DFT-PBEsol gives Sc₃Ni₂Cd intermetallic in P4/mmm, No. 123 a lowest optical phonon at the zone centre (negative if imaginary) of 81.91 cm⁻¹. DFT-PBEsol predicts that NbMoN in P4/nmm has a lowest optical phonon at the zone centre (negative if imaginary) of 143.0 cm⁻¹, a resistivity from phonons at 300 K (in the basal plane) of 9.544 μΩ cm, a resistivity from phonons at 300 K (along c) of 41.28 μΩ cm, an electron-phonon coupling constant λ of 0.449 and an electrons' mean free path at 300 K of 13.06 nm. optPBE-vdW predicts that InSbS₄ in P2/m, No. 10 has a lowest optical phonon at the zone centre (negative if imaginary) of 66.74 cm⁻¹. DFT-PBEsol gives YScInN3 in P3m1 (-1.5% biaxial strain in the (10-10) plane) a lowest optical phonon at the zone centre (negative if imaginary) of 107.1 cm⁻¹, a mean lattice thermal conductivity at 300 K of 10.45 W/(m K), a lattice thermal conductivity across the c axis at 300 K of 11.79 W/(m K), a lattice thermal conductivity along the c axis at 300 K of 7.766 W/(m K) and a mean lattice thermal conductivity at 300 K with a single isotope of each element of 10.46 W/(m K). DFT-r2SCAN predicts that ZrCo₂P₂ (zirconium cobalt phosphide) in P-3m1, No. 164 (at 3 GPa) has a lowest optical phonon at the zone centre (negative if imaginary) of 176.4 cm⁻¹. DFT-PBEsol gives Cd₄Mg₂S₃Se₃ in P3m1, No. 156 (at 1.5 GPa) a lowest optical phonon at the zone centre (negative if imaginary) of 22.20 cm⁻¹. DFT-HSE06 gives monoclinic wolframite-type WCuO₄ (remark: not the ground state) a lowest optical phonon at the zone centre (negative if imaginary) of 93.41 cm⁻¹. DFT-r2SCAN predicts that Al4GaP3Se3 in Pmm2 has a lowest optical phonon at the zone centre (negative if imaginary) of 55.40 cm⁻¹, a mean electronic relative permittivity of 6.688 and a long-wavelength refractive index (mean over directions) of 2.586.